Computed values

a stack of nitrided SiO2 on 4H-SiC(11-20) (interface 1) was studied in HISS (remark: one small model of the interface; the same calculation in HSE06 missed its lab check), where its valence band offset (VBM of 4H-SiC less that of amorphous SiO2) equals 2.92 eV and its conduction band offset (CBM of amorphous SiO2 less that of 4H-SiC) equals 1.95 eV.

Within r²SCAN, an O vacancy (charge +1; the missing O was bonded to 1 In and 2 Ga; nearest metals Ga at 1.7 Å, In at 1.9 Å, Ga at 2.3 Å, Ga at 3.2 Å and Ga at 3.4 Å) in amorphous In-Ga oxide (In:Ga = 1:5) (remark: not checked against measurements; a learned potential made the glass; this form is never the stable one in HSE06) is found to have a standard deviation of the full EPR spectrum due to In, Ga and H hyperfine splittings of 133.3 mT, a standard deviation of the full EPR spectrum due to In, Ga and H hyperfine splittings excluding the largest-contributing nucleus of 58.2 mT and a spin participation number divided by the number of atoms in the cell (N ≈ 180) of 0.044.

The reaction Mg* + 2 F* + 2 Ga(NMe2)3(g) → Mg vacancy + Mg(NMe2)2(g) + 2 GaF(NMe2)2(g) at a top Mg atom (originally bonded to 5 F) on MgF2(110) (1.58 nm² cell) was studied in RPBE//r2SCAN+rVV10 (remark: r2SCAN+rVV10 missed its lab check on which materials etch), where its energy of the overall reaction per atom removed equals 5.43 eV.

the reaction Ti(CH3CH(CH3)O)* → Ti(CH3C(CH3)O)* + H* on Al-terminated Al3Ti(110) was studied in harmonic transition-state theory on RPBE//rev-vdW-DF2 (remark: the barrier may be too low, as DFT didn't follow the whole path), where its log10(kf/s⁻¹) at 200 °C equals 0.4, its log10(kf/s⁻¹) at 300 °C equals 2.4, its log10(kf/s⁻¹) at 400 °C equals 3.9 and its 300 °C reverse rate constant per site at unit coverages, log10(k/s⁻¹) equals 12.6.

Within ωB97X-D3(BJ), gaseous NbO(OH)⁺ (doublet, cation of: hydroxooxoniobium) is found to have a vibrational zero-point energy of 0.433 eV.

Within RPBE//rev-vdW-DF2, *SiH3I → *SiH2I + *H over Cu(111) is found to have an apparent activation barrier, referenced to the gas-phase reactant of 0.38 eV.

Within GGA-PBEsol, the band of the antisymmetric C-H stretch of CH2 bonded to two C (mixed with the antisymmetric C-H stretch of CH3 bonded to C; one mode per cell) at the reacting site after the step O-H* + Si(nPr)(OMe)3 → O-Si(nPr)(OMe)2* + MeOH on low-cristobalite SiO2(101) (single-silanol coverage: 4.9 nm⁻²) (1.6 nm² surface cell) (remark: not checked against measurements; the product may have lower forms; rough, from few k-points) is found to have an in-plane IR intensity per cell (x + y) of 4.9 km/mol.

The reaction ZnEt2 → ZnC2H5* + C2H5* (ZnEt2 = diethylzinc) on clean Mo(110) (surface cell area 1.12 nm²) was studied in rev-vdW-DF2//r2SCAN+rVV10 (remark: not checked against measurements), where its ΔEr for forming the adsorbed products from the non-interacting reactants equals -2.43 eV.